Simulation summary

Crystal; Symmetry; Method; Calculated energy difference ΔE (absorption onset minus band gap) [eV]; Threshold energy for direct absorption of 10 per micrometer [eV]; Direct absorption coefficient at 589 nm [per μm]; Theoretical maximum power conversion efficiency of a 0.5 μm thick solar cell from direct absorption [%]
HgBiI; C2/m, #12; r2SCAN+rVV10 shifted to the HSE06 gap; 0.27; 1.85; 14; 22.7